First-principles data

AgNiC4N4 (Cmcm) was studied in PET-OMat-S+D3(BJ) (machine-learned potential), where its V/N equals 16.2 Å³/atom.
Within PBEsol+SOC, Zn2AgAu3 (P4/mmm) (on the lattice of Au3AgCu2) is found to have a DOS near EF (about ±0.2 eV) of 0.301 states/eV per atom.
Al4CdAs4S (R3m) (+0.5% biaxial strain in the (10-10) plane) was studied in DFT-LDA, where its calculated energy band gap equals 1.30 eV.
Ga2Ni2Si (C2/m) was studied in r²SCAN, where its DOS near EF (about ±0.4 eV) equals 0.258 states/eV per atom and its highest zone-center phonon frequency of the computed cell equals 379.0 cm⁻¹.
AlRuY2 (P4/mmm) was studied in MACE-MPA-0 (machine-learned potential), where its c44 equals 49.91 GPa, its ν (Hill average) equals 0.289, its longitudinal wave velocity of the polycrystalline aggregate equals 4.891 km s⁻¹, its isotropic aggregate VS equals 2.663 km s⁻¹ and its Debye temperature ΘD from the average sound velocity equals 315.9 K.
GaHg2CuSe4 (I-4) (+1.5% shear strain between [110] and [001]) was studied in GAM (remark: without LO-TO splitting), where its highest-frequency Γ mode without LO–TO splitting equals 207 cm⁻¹.
GaAg2NaCl6 (R3) (on the lattice of NaAg2InCl6) was studied in GGA-PBEsol, where its lowest optical phonon frequency at Γ (imaginary shown as negative) equals 33.12 cm⁻¹.
Within GGA-PBEsol, Mg3Y2La (P4/mmm) (on the lattice of Mg3Y2Sc) is found to have a mean nearest-neighbour (NN) spacing of 3.182 Å and a ⟨dNN⟩ (La site, 8-fold coordination) of 3.279 Å.
SnCu2Ba (R-3m) was studied in SevenNet-0 (machine-learned potential), where its E_f equals -0.30 eV atom⁻¹.
PbB2ZrO6 (R-3) was studied in GGA-PBEsol, where its V/N equals 12.3 Å³/atom.
NiAs-type niobium(II) sulfide (+1.5% biaxial strain in the (10-10) plane) was studied in HSE (remark: without LO-TO splitting), where its highest-frequency Γ mode without LO–TO splitting equals 380 cm⁻¹.
Within GGA-PBEsol, ZnCaRb2F6 (Fm-3m) is found to have a V/N of 15.5 Å³/atom.
Al4P3Sb (R3m) (+2.4% uniaxial strain along [0001]) was studied in r2SCAN+rVV10, where its calculated energy band gap equals 0.16 eV.
Al2GaN3 (I4/mmm) (at 20 GPa) was studied in PET-MAD-S 1.6 (machine-learned potential), where its V/N equals 8.1 Å³/atom.
Within mBEEF, NaTaF6 (P42/mcm) is found to have an E_f of -3.38 eV atom⁻¹.
Be2Li2PSb (P4mm) was studied in PET-OMat-S (machine-learned potential), where its incompressibility equals 53 GPa.
Within GGA-PBEsol, Ca3SrTe2S2 (Cmmm) is found to have a longitudinal wave velocity of the polycrystalline aggregate of 4.703 km s⁻¹, an isotropic aggregate VS of 2.765 km s⁻¹ and a Debye temperature ΘD from the average sound velocity of 300.1 K.
Sn3PdSr2 (Cm) was studied in HSE, where its Debye temperature ΘD from the average sound velocity equals 234.4 K.
Within HSEsol, GaRhRuZr (F-43m) (+3.38% shear strain between [110] and [001]) is found to have a DOS near EF (about ±0.2 eV) of 0.037 states/eV per atom, a ΔE vs. the undeformed cell of 6.488 meV atom⁻¹ and a stress in shear of 4.110 GPa.
RhLiRbCsBr6 (P3m1) (-1.5% biaxial strain in the (11-20) plane) was studied in GGA-PBEsol, where its lowest optical phonon frequency at Γ (imaginary shown as negative) equals 35.57 cm⁻¹, its average ε∞ equals 3.924 and its directionally averaged long-wavelength refractive index equals 1.981.
Within r²SCAN, lutetium monotelluride (P4/nmm) is found to have a phonon-limited resistivity along the c axis at 300 K of 337.4 μΩ·cm.
HfY2As3 (P-3m1) was studied in PET-OMAD-S (machine-learned potential), where its V/N equals 21.9 Å³/atom.
Ta6O (C2/m) (-2.4% biaxial strain in the (001) plane) was studied in HSE, where its DOS near EF (about ±0.2 eV) equals 0.383 states/eV per atom, its ΔE vs. the undeformed cell equals 22.44 meV atom⁻¹ and its average of the two in-plane principal stresses (tension taken as positive) equals -9.599 GPa.
Al3In2MgY3La3 (Imm2) was studied in HSE, where its calculated energy band gap equals 0.00 eV.